Ca6As2NS in P21/c was studied in r2SCAN meta-GGA, where its D(EF) equals 0.20 per eV per atom.
Sc2Zn2Ga in No. 127 was studied in r2SCAN meta-GGA, where its D(EF) equals 0.61 per eV per atom.
MgAu7 in No. 139 was studied in r2SCAN meta-GGA, where its D(EF) equals 0.26 per eV per atom.
Within r2SCAN meta-GGA, ScZr6Co2 in Immm is found to have a D(EF) of 1.20 per eV per atom.
Within r2SCAN meta-GGA, FePd9Sb2 in No. 123 is found to have a D(EF) of 0.43 per eV per atom.
Within r2SCAN meta-GGA, Sr4Ag3Zn in No. 25 is found to have a D(EF) of 0.57 per eV per atom.
Within r2SCAN+rVV10, RuPtSb6 in No. 12 is found to have a D(EF) of 0.003 per eV per atom.
Within r2SCAN meta-GGA, CaLa2Zn4Si4 in No. 71 is found to have a D(EF) of 0.42 per eV per atom.